First-principles data

## BaAl₄Sb₂O₁₂ (100) (space group I4/m, tetragonal), top layer 3 O, then Al₄Sb₂O₆
DFT-r2SCAN results
surface energy γ: 1.48 J/m^2

## K2CdSb(SH)S3 (space group P-1), (001) surface, ending in H over S, K and Cd
r2SCAN+rVV10 results
surface energy γ: 0.34 J/m^2